tetragonal HfMgNY<sub>2</sub> (space group P4/mmm)
functional: DFT-r2SCAN
unscreened Drude plasma energy: 3.43 eV
minimum unscreened plasma energy over polarizations: 3.36 eV
first (lowest) plasmon energy: 12.08 eV
total solar absorptance of an opaque surface: 52 %
visible transmittance T<sub>vis</sub> at a film thickness of 10 nm: 30 %
energy width ΔE of the hyperbolic window: 0.00 eV